DFT results

DFT-r2SCAN predicts that the sulfur interstitial in Hf3N4Y in P6_3/mmc, hexagonal (remark: with one N atom pushed out of its site) has a change in cell volume induced by one extra sulfur atom of 25.1 Å3.

DFT-r2SCAN predicts that interstitial S in C49 TiSi2 in Cmcm has a change in cell volume induced by one extra sulfur atom of 26.5 Å3 and a change in total cell magnetisation on addition of one sulfur atom of 0.00 Bohr magnetons.

DFT-r2SCAN gives the sulfur interstitial in B2Ni5 in C2/c, monoclinic a change in cell volume induced by one extra sulfur atom of 14.1 Å3 and a change in total cell magnetisation on addition of one sulfur atom of 0.00 Bohr magnetons.

DFT-r2SCAN gives the sulfur interstitial in cubic perovskite O3SrTa (remark: with one O atom pushed out of its site) a change in cell volume induced by one extra sulfur atom of 11.6 Å3.